Computed values

According to r²SCAN+rVV10, C12H8N6 (space group P2_1/c) has a Bader volume averaged over C sites of 9.2 Å3, a Bader volume averaged over H sites of 5.8 Å3 and a Bader volume averaged over N sites of 14.1 Å3.
According to r2SCAN meta-GGA, La4Rh (space group Pm) has a Bader volume averaged over La sites of 34.0 Å3 and a Bader volume averaged over Rh sites of 30.5 Å3.
At the r²SCAN+U+rVV10 level, sanguite (potassium copper trichloride) shows a Bader volume averaged over K sites of 21.0 Å3, a Bader volume averaged over Cu sites of 11.5 Å3 and a Bader volume averaged over Cl sites of 29.5 Å3.
At the r²SCAN+rVV10 level, Bi3InSe6 (space group R3m) shows a Bader volume averaged over Bi sites of 23.9 Å3, a Bader volume averaged over In sites of 18.0 Å3 and a Bader volume averaged over Se sites of 31.9 Å3.